Simulation summary

Ge6Si5C3 in Cm, B replacing C (BC) (next to 4 Ge), on 1 of 6 sublattice sites | r²SCAN | a-axis lattice constant 25.84 Å | cell length b 3.533 Å | c-axis lattice parameter 5.229 Å | mean dopant–neighbour distance over the 4 closest atoms 2.099 Å | relative variation of the volume per atom 0.534 %
PdNi3B2 in Fmm2 | r²SCAN | a-axis lattice constant 4.389 Å | cell length b 7.208 Å | c-axis lattice parameter 7.115 Å | density ρ 8.974 g/cm^3 | average distance from each atom to its closest neighbor 2.142 Å | minimum atomic pair distance r_min 2.119 Å
Ag2Cu7Al3 in Imm2 | r²SCAN | a-axis lattice constant 3.674 Å | cell length b 11.13 Å | c-axis lattice parameter 7.688 Å | density ρ 7.836 g/cm^3 | average distance from each atom to its closest neighbor 2.540 Å | minimum atomic pair distance r_min 2.505 Å
Cu2ZnSiSSe3 in Cm | HSE | a-axis lattice constant 7.700 Å | cell length b 7.766 Å | c-axis lattice parameter 6.709 Å | density ρ 4.924 g/cm^3 | average distance from each atom to its closest neighbor 2.273 Å | lattice angle β of the conventional cell 124.6 degrees
TaWSi4 in C2/m | r²SCAN | a-axis lattice constant 12.57 Å | cell length b 3.241 Å | c-axis lattice parameter 8.600 Å
Sr3CaFe4O12 in Amm2, K substituting for Sr (site 3 of 3), 1 in 6 | GGA-PBEsol (remark: doubtful: the k-mesh, or the interpolation on it, may be too coarse) | a-axis lattice constant 7.504 Å | cell length b 7.510 Å | c-axis lattice parameter 7.523 Å | relative variation of the volume per atom -0.551 %
Ca2TeF2 in Fmmm | r²SCAN | a-axis lattice constant 5.603 Å | cell length b 5.606 Å | c-axis lattice parameter 12.48 Å | density ρ 4.165 g/cm^3 | average distance from each atom to its closest neighbor 2.553 Å | avg. distance from Te to its 20 NNs 3.615 Å
Pt5S3Se5Te2 in P3m1 | r2SCAN+D3(BJ) | a-axis lattice constant 3.730 Å | c-axis lattice parameter 26.32 Å
ZrNb2Mo in P4/mmm | r²SCAN | a-axis lattice constant 3.250 Å | c-axis lattice parameter 7.015 Å | density ρ 8.358 g/cm^3 | average distance from each atom to its closest neighbor 2.833 Å | minimum atomic pair distance r_min 2.771 Å
IrN2 in P21/c | HSE | a-axis lattice constant 4.817 Å | cell length b 4.886 Å | c-axis lattice parameter 4.858 Å | density ρ 13.45 g/cm^3 | average distance from each atom to its closest neighbor 1.620 Å | lattice angle β of the conventional cell 107.9 degrees
Ba3Cu2Fe2O5Se2 in I4/mmm | GGA-PBEsol (remark: not the ground state) | a-axis lattice constant 3.964 Å | c-axis lattice parameter 28.30 Å
Y8ZnAl2 in P-1, Sr replacing Y (SrY) (next to 2 Al, 10 Y and 1 Zn), on 1 of 24 sublattice sites | r²SCAN | a-axis lattice constant 5.099 Å | cell length b 6.770 Å | c-axis lattice parameter 9.628 Å | mean dopant–neighbour distance over the 13 closest atoms 3.618 Å | relative variation of the volume per atom 1.353 %
ordered CdS0.25Se0.75 in C2/m | r²SCAN | a-axis lattice constant 13.20 Å | cell length b 3.979 Å | c-axis lattice parameter 6.898 Å
chalcopyrite CuGaTe2 | HSE | a-axis lattice constant 6.063 Å | c-axis lattice parameter 12.03 Å [measured: a = 5.994 Å (chalcopyrite)]
rhombohedral Sb in R-3m, Sc substituting for Sb, 1.85% Sc | r²SCAN | a-axis lattice constant 4.331 Å | c-axis lattice parameter 11.55 Å | mean dopant–neighbour distance over the 6 closest atoms 3.037 Å | relative variation of the volume per atom -1.034 %
wolframite-type ZnMoO4, Ir replacing Zn (IrZn), on 1 of 4 sublattice sites | r²SCAN | a-axis lattice constant 4.635 Å | cell length b 5.698 Å | c-axis lattice parameter 4.928 Å | mean dopant–neighbour distance over the 6 closest atoms 2.033 Å | relative variation of the volume per atom -0.464 %
1T-PtS2, Sb replacing S (SbS), on 1 of 18 sublattice sites | r2SCAN+D3(BJ) | a-axis lattice constant 3.579 Å | mean dopant–neighbour distance over the 3 closest atoms 2.639 Å
Sr2PtPd3Ga4 in P-4m2 | r²SCAN | a-axis lattice constant 4.434 Å | c-axis lattice parameter 10.12 Å
RuB in P-6m2, N substituting for B, 12.5% N | r²SCAN | a-axis lattice constant 2.882 Å | c-axis lattice parameter 2.798 Å | mean dopant–neighbour distance over the 6 closest atoms 2.153 Å | relative variation of the volume per atom -0.204 %
BaSrMnO4 in I4mm, Al substituting for Mn, 1 in 4 | r²SCAN | a-axis lattice constant 3.863 Å | c-axis lattice parameter 12.90 Å | mean dopant–neighbour distance over the 6 closest atoms 1.941 Å | relative variation of the volume per atom 0.188 %
CdSc2In in C2/m | r²SCAN | a-axis lattice constant 7.061 Å | cell length b 7.080 Å | c-axis lattice parameter 3.531 Å | density ρ 5.967 g/cm^3 | average distance from each atom to its closest neighbor 3.059 Å | avg. distance from Cd to its 12 NNs 3.217 Å
MgSn2ZnO4 in Pm | r2SCAN+D3(BJ) | a-axis lattice constant 4.094 Å | cell length b 4.027 Å | c-axis lattice parameter 6.918 Å
HfRuPdGa in I-4m2 | r²SCAN | a-axis lattice constant 4.227 Å | c-axis lattice parameter 6.978 Å
TaW4S8Se2 in P1, P replacing Se (PSe) (site 2 of 2), on 1 of 4 sublattice sites | r2SCAN+D3(BJ) | a-axis lattice constant 3.232 Å | cell length b 6.386 Å | c-axis lattice parameter 14.11 Å | mean dopant–neighbour distance over the 3 closest atoms 2.393 Å | relative variation of the volume per atom -1.429 %